Simulation summary

α-cristobalite SiO2(101) with a single-silanol density of 4.9 nm⁻², band of the Hf-O stretch of OH bonded to Hf (one mode per cell) at the reacting site after the step O-HfCl3* + H2O → O-HfCl2(OH)* + HCl (earlier: HfCl4 binds at O-H and loses Cl as HCl), computational cell 1.6 nm² in area by r²SCAN+rVV10 (remark: not checked against measurements; the product may have lower forms; less sure, as it couples to atoms that were held) → surface-normal component of the infrared intensity per cell 0.1 km/mol
CH3/Si(111) at 1 ML coverage (one CH3 atop each surface Si), band of the antisymmetric C-H stretch of CH3 bonded to Si (18 modes per cell), computational cell 1.2 nm² in area by PBEsol (remark: not checked against measurements; rough, from few k-points) → IIR per cell (in-plane, x + y) 11 km/mol